Computed values

* GeSi5C5Sn (R3), +2% biaxial strain in the (0001) plane, other dimensions held: MS2 m_h* (harmonic average over directions) 0.624 m_0, energy relative to the unstrained structure 14.15 meV/atom, mean in-plane stress σ_∥ (positive = tensile) 8.919 GPa
* PtS2 (P-3m1), +1% biaxial strain in the (0001) plane: GFN1-xTB (tight binding) minimum optical phonon frequency ω_min at the Γ point (imaginary modes negative) -171.6 cm-1
* PtNiGeSi (Pmn2₁, No. 31), uniaxially strained by +1% along [010]: PBE average DOS within approximately ±0.2 eV of the Fermi level 0.314 states/eV per atom, energy relative to the unstrained structure 0.377 meV/atom, longitudinal stress in uniaxial tension (+) or compression (−) 1.009 GPa
* BaS (P6₃/mmc, No. 194), wurtzite starting geometry: PBE+D3(BJ) calculated lowest direct band-gap energy E_dir 2.716 eV [experiment: BaS (NaCl type, Fm-3m): smallest direct gap 3.94 eV (single crystal, 2 K, direct gap at X point)]
* VRu₂NiSi₂ (Pmc2₁, No. 26): PBE mean atomic volume 12.7 Å³ per atom
* KSbS2 (C2/c), +3.38% shear strain between [001] and [010]: r²SCAN CBM effective mass 0.50 m_0
* ScIn₂AlO₆ (Cm, No. 8), uniaxially strained by +1% along [100]: PBE mean atomic volume 13.2 Å³ per atom
* ScGa₂PO₇ (Cm, No. 8), uniaxially strained by +0.75% along [010]: LDA (remark: doubtful) m_h* (harmonic average over directions) 4.375 m_0
* ordered Hg₀.₂₅Zn₀.₇₅Se (Cm, No. 8), at the lattice parameters of HgZn₃S₄: PBE (remark: doubtful: the cells may differ in a second way, such as a distortion that only some of them made, so their differences needn't come from the stated change) m_h* (harmonic average over directions) 0.586 m_0
* MoCoSi (F-43m, No. 216): PET-OMat-S (machine-learned potential) mean atomic volume 14.2 Å³ per atom
* antiperovskite Ca₃SnO (Pm-3m, No. 221), [001]–[110] shear strain: +2.4%: r²SCAN+D3(BJ) energy relative to the unstrained structure 2.280 meV/atom, shear stress component 1.376 GPa
* Sc₂Ge₃S₆ (R3m, No. 160): LDA enthalpy of formation -1.13 eV atom⁻¹